| compound | space group | system | method | remark | result |
|---|---|---|---|---|---|
| insertion SiH(CH3)3(g) + SiCl2(g) → CH3Si(CH3)2SiHCl2(g) | - | - | PW6B95-D3(BJ)//ωB97X-D3(BJ) | - | ΔH of reaction at 298 K -141.6 kJ mol⁻¹ |
| fluorinated (-111) facet of m-HfO2 carrying 18.3 F per nm² | - | one impact of a neutral 5 eV F atom, incident along the normal, aimed at a point 0.1 Å from the highest Hf atom, on a line that passes 0.54 Å from F 1.8 Å above the top and 0.10 Å from Hf at the top, slab at 0 K | r2SCAN molecular dynamics | not checked against measurements; one trajectory, not a mean | relaxed depth d of the F that remains, measured down from the host's highest atom -1.3 angstrom; number of the slab's bonds left broken between the atoms that remain, after relaxing 0.00 |
| 4H-SiC substrate with its polar faces covered by nitrided SiO2 | - | C atom (bonded to 4 Si at 1.87 to 1.90 Å; 2.4 Å from the defect's centre; 3.3 Å into the 4H-SiC from the interface at the C face (000-1) of 4H-SiC) at interstitial H (charge 0; spin moment 1 μB; 2.1 Å into the 4H-SiC from the interface at the C face (000-1) of 4H-SiC) in a stack | r2SCAN ΔSCF on HSE06 geometries | atoms' shifts narrowly missed their lab check; one small model of the interface; the mean of any spin-split line | change in the same atom's C 1s binding energy on introducing the defect -0.21 eV |
| aluminum nitride AlN | - | Zn-on-Al substitution complexed with a vacancy on the Al sublattice, charge -1, spin 3/2, about Cs symmetry, nucleus: Al with 4 N at 1.86 to 1.89 Å, 5.02 Å from the atom with the most spin, mean of 2 alike | HSE06 | the isotropic part lacks core polarization | smallest-magnitude principal value of the ²⁷Al hyperfine tensor -8.48 MHz; intermediate-magnitude principal value of the ²⁷Al hyperfine tensor -9.48 MHz; ²⁷Al principal hyperfine constant A_ii (largest in magnitude) -9.63 MHz |
| cobalt silicide CoSi2 | Fm-3m | cleavage fracture on a (111) plane decorated with In_Si substitutional defects, fluorite-type structure, 2.05 In per nm² or 1 per 4 primitive cells of the plane, neutral cell, cut between atomic planes 1.53 Å apart, with Si outermost on both sides | RPBE on rescaled r2SCAN geometries | not checked against measurements | change in relaxed cleavage energy per indium atom (energy of segregation from the crystal to the cleaved surface, negative means embrittlement) -1.68 eV; relative shift of the relaxed separation work from the pure-crystal value -20.4 %; relaxed cleavage energy (sum over both faces) 2.09 J/m2 |
| the reactant complex of the gas-phase insertion RuF5 + SiCl2 → Ru(SiCl2F)F4 | - | quartet | PBE0-D3(BJ)//ωB97X-D3(BJ) | not checked against measurements | 298 K enthalpy referenced to the isolated reactants -152.7 kJ mol⁻¹ |
| GaN(10-10), with one NH2 on each top Ga and one H on each top N, after adsorbing 2.0 HCl per nm² | - | 0.99 nm² cell | r2SCAN+rVV10 | - | mean Bader charge (added Cl held by hydrogen bonds alone) -0.78 e |
| single V atom on free-standing graphene with a six-atom vacancy (one ring removed) whose 6 edge atoms are each terminated by one F | - | - | rev-vdW-DF2 on r2SCAN+rVV10 geometries | the same calculation in r2SCAN+rVV10 missed its lab check; a lower state that displaces an atom of the sheet isn't counted | adsorption energy at the most stable site, relative to the isolated atom (positive = bound) 1.55 eV; most favourable site energy, adatom on the perfect sheet taken as zero -0.28 eV |
| amorphous indium gallium zinc oxide with an atomic ratio of In:Ga:Zn = 1:2:1 | - | O atom (bonded to 2 Ga and 1 Zn; 2.74 Å from the defect) at an O vacancy (charge 0; the missing O was bonded to 2 Ga and 1 Zn; nearest metals Ga at 1.6 Å, Ga at 1.9 Å, Zn at 2.6 Å, Ga at 3.0 Å and Ga at 3.1 Å) | r2SCAN | not checked against measurements; a learned potential made the glass; with the core hole its sign may differ | O 1s binding energy shift in the initial-state approximation, relative to the O mean in the pristine film 0.43 eV; ΔE_B(O 1s, initial state) with respect to the same site in the defect-free cell 0.35 eV |
| pseudomorphic Al0.25Ga0.75As layer on a GaAs(001) substrate | - | As atom (bonded to 1 Al at 2.43 Å and 3 Ga at 2.45 to 2.46 Å; 4.0 Å from the defect's centre; 4.9 Å into the Al0.25Ga0.75As from the interface) at Ga on As's site (charge 0; spin moment 2 μB; 4.9 Å into the Al0.25Ga0.75As from the interface) in a stack | HSE06 ΔSCF | atoms' shifts narrowly missed their lab check; one small model of the interface; the alloy is an ordered stand-in; the mean of any spin-split line; includes this model's interface dipole | As 3d core-level shift (CLS) from the mean binding energy inside the GaAs in the absence of the defect -0.20 eV |
| organosilicate glass (SiCOH) with CH2 as a quarter of its bridges (modelled as Si32C16O48H32) | - | reaction Si-C + HBr → Si-Br + H-C of one molecule with one Si-C bond, at one 1.87 Å bond picked for a low transition state, with the attacked Si bonded to 2 O and 2 C, and the leaving C to 2 H and 2 Si at angles of 109°, 110° and 111° to the bond | rev-vdW-DF2 on r2SCAN+rVV10 geometries | not checked against measurements; the glass is a bond-switching model | energy of the pre-reaction complex relative to the gas-phase molecule and the bare glass -0.49 eV |
| amorphous Ga-Zn oxide (Ga:Zn = 5:1) | - | O atom (bonded to 3 Ga and 1 Zn at 1.87 to 2.12 Å), defect-free, quenched sample 4 | r2SCAN with semicore states | such values missed their lab check; a learned potential made the glass | ¹⁷O NMR quadrupolar coupling parameter C_Q -2.36 MHz |
| amorphous In-Ga-Zn oxide (In:Ga:Zn = 2:1:2) | - | O atom (neighbours Ga at 1.80 Å (which has 4 O), Ga at 1.89 Å (3 O), Zn at 1.95 Å (5 O); 3.0 Å from the defect) at an O vacancy with one H 3.2 Å away (charge -1; as H on metal; the missing O was bonded to 1 In, 1 Ga and 2 Zn; the metals nearest to the vacant site are Ga at 1.5 Å, In at 1.9 Å, Zn at 2.2 Å, In at 3.0 Å and In at 3.6 Å) | HSE06 on r2SCAN geometries | such values missed their lab check; a learned potential made the glass; metals trap two of the electrons, and in HSE06 such forms are almost never as stable as charge +1 | ¹⁷O NMR quadrupolar coupling parameter C_Q 5.05 MHz; EFG asymmetry parameter η 0.47 |
| surface reaction Si2Cl6(ads) → 2 SiCl3(ads) on Si-terminated C54-TiSi2(111) with 3.7 N(CH3)2 per nm² coadsorbed | - | 1.36 nm² cell | harmonic transition-state theory on r2SCAN+rVV10//rev-vdW-DF2 | the same calculation in rev-vdW-DF2 missed its lab check on clean surfaces' barriers; only an estimate, as no saddle converged; may be too fast, as any rise to the separated fragments isn't counted | decadic logarithm of the forward rate coefficient in s⁻¹ at 200 °C -11.0; decadic logarithm of the forward rate coefficient in s⁻¹ at 300 °C -6.5; decadic logarithm of the forward rate coefficient in s⁻¹ at 400 °C -3.3; log₁₀ of the reaction probability per gas-surface collision at 300 °C, without blocking by the layer -19.4 |
| amorphous Al3O3N | - | reaction Al-O + HCl → Al-Cl + H-O of one molecule with one Al-O bond, lowest found in a search over such bonds | r2SCAN+rVV10 | this method missed its lab check on reaction energies; a learned potential made the glass; the search is unsure in glasses with a metal; the attacked bond doesn't fully break | reaction energy relative to the gas-phase molecule and the pristine glass (negative = exothermic) 0.11 eV |
| adsorbate-free W(110) | - | band of the antisymmetric deformation of CH3 bonded to N (the higher in wavenumber of 2 such; 2 modes per cell) at the reacting site after the step SiMe3(NMe2) → SiMe3* + NMe2*, 1.1 nm² cell | rev-vdW-DF2 | not checked against measurements; the product may have lower forms | IR band intensity per simulation cell (electric field along the surface normal) 6.1 km/mol |
| aluminum- and hydrogen-doped HfO2 in the nonpolar Pbcn o-phase (3.12% of cation sites and 1.56% of anion sites, respectively) | - | stress-free, one quasi-random Hf31AlO63H cell | HSE06 on r2SCAN+rVV10 geometries | not checked against measurements | relative energy (polar Pca2_1 phase = 0) -6.8 meV per formula unit |
| 4H-SiC | P63mc | B on C's site next to Cl on C's site, 4H polytype, charge -1, spin 1/2, on the hexagonal site of C and the quasi-cubic site of C, about C1 symmetry, nucleus: Cl with 3 Si at 2.20 to 2.45 Å, part of the defect, 2.45 Å from the atom with the most spin | DD-PBE0 on HSE06 geometries | the isotropic part lacks core polarization | Fermi contact term for ³⁵Cl 41.3 MHz; axial part b of the chlorine-35 hyperfine interaction (where A∥ = a + 2b) 2.48 MHz |
| amorphous In-Zn mixed oxide with a molar In-to-Zn ratio of 2:1 | - | In atom (neighbours O at 2.02, 2.07, 2.10, 2.29 and 2.37 Å; nearest metal Zn at 2.78 Å; 2.72 Å from the defect) at an O vacancy with one H 3.6 Å away (charge 0; as H on metal; the missing O was bonded to 3 In; the metals nearest to the vacant site are In at 2.0 Å, In at 2.0 Å, In at 2.7 Å, In at 3.4 Å and In at 3.5 Å) | LAK on r2SCAN geometries | not checked against measurements; a learned potential made the glass; it may ionize in a larger cell; the isotropic part lacks core polarization; this form is never the stable one in HSE06 | ¹¹⁵In Fermi contact hyperfine coupling -75.4 MHz; A_min(¹¹⁵In) (hyperfine principal value of smallest magnitude) -62.0 MHz; principal hyperfine parameter A_ii of ¹¹⁵In (second largest in magnitude) -81.9 MHz; principal hyperfine parameter A_ii of ¹¹⁵In (largest in magnitude) -82.3 MHz |
| amorphous indium gallium zinc oxide with an atomic ratio of In:Ga:Zn = 3:1:1 | - | O atom (bonded to 3 In; 2.96 Å from the defect) at an O vacancy holding two H (charge +2; as one H on metal and a hydroxyl; the missing O was bonded to 1 In and 2 Ga; nearest metals Ga at 1.9 Å, Ga at 2.2 Å, In at 2.8 Å, In at 3.4 Å and In at 3.5 Å) | LAK on r2SCAN geometries | such values missed their lab check; a learned potential made the glass | ¹⁷O NMR quadrupolar coupling parameter C_Q 4.83 MHz |
| reaction SiH3N(CH3)2* → N(CH3)2* + SiH3* on Ni-terminated δ-Ni2Si(100) (axes b < a < c) precovered with 5.7 Cl per nm² | - | 1.05 nm² cell | harmonic transition-state theory on RPBE//rev-vdW-DF2 | the layer rearranges into a higher form than its reference, and a lower one may exist; it may split as it lands; may be too fast, as any rise to the separated fragments isn't counted | decadic logarithm of the forward rate coefficient in s⁻¹ at 200 °C -4.8; decadic logarithm of the forward rate coefficient in s⁻¹ at 300 °C -2.0; decadic logarithm of the forward rate coefficient in s⁻¹ at 400 °C -0.1 |
| H3O⁺-assisted cleavage of the Si–N bond of Si(NH2)2F-N(SiH3)2 (a Si3N4 model cluster) by H3PO4 in water | - | 3 further explicit waters, etchant at 1 mol/L, its parts already together, associative path | PBE0-D3(BJ)/SMD//B3LYP-D4 | this method missed its lab check; in ωB97M-V/SMD it lies below a neighboring minimum, so is no barrier from that side | TS4 Gibbs energy ΔG referenced to the separate reactants at 25 °C (transfer of hydrogen) -85.6 kJ mol⁻¹ |
| beta-Si3N4 | - | Ag interstitial defect, charge 0, spin 1/2, about C3h symmetry, nucleus: Si with 4 N at 1.73 to 1.74 Å, 6.05 Å from the atom with the most spin, mean of 6 alike | DD-PBE0 on HSE06 geometries | the isotropic part lacks core polarization | ²⁹Si isotropic hyperfine coupling constant -2.08 MHz; A_dip(²⁹Si) (A∥ = A_iso + 2A_dip) -0.05 MHz |
| amorphous indium gallium zinc oxide with an atomic ratio of In:Ga:Zn = 1:1:2 | - | Zn atom (bonded to 5 O at 1.97 to 2.18 Å), defect-free, quenched sample 7 | r2SCAN with semicore states | such values missed their lab check; a learned potential made the glass | ⁶⁷Zn C_Q 19.8 MHz |
| (111) face of β-PbF2 | - | reaction Pb(C2H5)* + F* + Zn(C2H5)2(g) → Pb(C2H5)2* + ZnF(C2H5)(g) at a top Pb atom (originally bonded to 7 F), 1.35 nm² cell | rev-vdW-DF2//r2SCAN+rVV10 | not checked against measurements; a state may be metastable; includes a rearrangement of the surface; may include a rearrangement of the surface | energy of reaction for ligand uptake 0.78 eV |
| otherwise clean InN(10-10) | - | reaction Cl* + H* → HCl(g) (recombinative desorption) at two bonded surface atoms (In-Cl and N-H), 1.61 nm² cell | HSE06-D3(BJ)//r2SCAN+rVV10 | r2SCAN+rVV10 missed its lab check on barriers; no saddle was found | E_act 3.40 eV |
| gas-phase dissociative electron attachment e⁻ + MnCp(CO)2(CNMe) → MnCp(CO)(CNMe)⁻ + CO | - | CNMe: methyl isocyanide | PBE0-D3(BJ)//ωB97X-D3(BJ) | not checked against measurements; the double hybrid and the other functionals disagree | thermochemical threshold at 0 K 0.96 eV |
| Zn-site W with added H close to the a-Al2O3/a-InGaZn4O7 interface | - | 2.7 Å into the amorphous InGaZn4O7 from interface 1 | HSE06 | one site in one model; includes a wider rearrangement of the stack; an unsure charge correction; not checked against measurements | E_reaction (passivation, H2 reservoir) at E_F = E_midgap of amorphous InGaZn4O7, negative for exothermic -1.56 eV |
| amorphous In-Zn oxide (In:Zn = 1:1) | - | O atom (bonded to 3 In and 1 Zn; 3.18 Å from the defect) at interstitial H (charge +1; as a hydroxyl; nearest metals Zn at 2.5 Å, Zn at 2.6 Å, Zn at 2.6 Å, In at 2.6 Å and In at 2.8 Å) | r2SCAN | not checked against measurements; a learned potential made the glass; without the cell's charged background, about 0.2 eV higher per unit of positive charge; with the core hole its sign may differ | O 1s binding energy shift in the initial-state approximation, relative to the O mean in the pristine film 0.30 eV; ΔE_B(O 1s, initial state) with respect to the same site in the defect-free cell -0.05 eV |
| hydrogen-passivated Ge(100)-2×1 surface with one hydrogen atom on each dimer atom | - | etch step (*Ge)2(*GeH)GeF + HF(g) + NH3(g) → (*Ge)2GeF2 + *GeH2 + NH3(g) (HF breaking the Ge-Ge dimer bond, with NH3 as the proton's relay), 1.28 nm² cell | transition-state theory on HSE06-D3(BJ)//r2SCAN+rVV10 with a ωB97M-V cluster correction | r2SCAN+rVV10 missed its lab check on barriers; this method's largest rise lies between other states | log10 of the rate constant in s⁻¹ for reaction from the adsorbed state at 25 °C -1.6; log10 of the rate constant in s⁻¹ for reaction from the adsorbed state at 600 °C 8.0 |
| Os | P6_3/mmc | substitutional Y solute on the Os site at the (0001) deformation fault (I2) | r2SCAN | this method missed its lab check | change in fault energy per 1% of sites, estimated for a dilute random solid solution -60.8 mJ/m² |
| unpassivated diamond (100) 2×1 with symmetric dimers | - | B atom (in BCl2; bonded to 2 Cl, and to C of the surface) of reacted BCl3 (split into BCl2 (on C) and Cl (on C)), coverage 0.99 per nm² | r2SCAN on r2SCAN+rVV10 geometries | other products may be lower | ground-state partial charge on B from Bader analysis 2.02 e |